DFT results

[GGA-PBE] mercury(II) selenide (space group Pa-3): density = 8.36 g cm⁻³, decomposition energy (negative if stable) = 86 meV per atom, cohesion energy = 1.53 eV atom⁻¹, electronic DOS g(EF) = 0.02 per eV per atom; vs measured: HgSe (F-43m): density 8.25 g/cm³ (300 K), cohesive energy 1.82 eV per atom (298 K)